Computed values

a regular Si-Si bond near the interface of SiO2 on Si(001) (model 3), 1.6 Å into the Si from interface 1, total charge 0, reaction: Si-Si + HCl → Si-Cl + H-Si by HISS (remark: one path at one site in one model; more than one step, with one saddle converged; not checked against measurements) => energy at the top of the minimum-energy path relative to the unreacted neutral site and isolated HCl 2.33 eV